PBE predicts that monoclinic NaLaAl₂As₂ in No. 6 (remark: doubtful) has a mean electron effective mass of 0.40 m_e.
LAK gives beta-SnSe in No. 63 (-1.5% equibiaxial strain in (010)) (remark: doubtful: the gap is so narrow that the bands may be inverted) a mean electron effective mass of 0.21 m_e.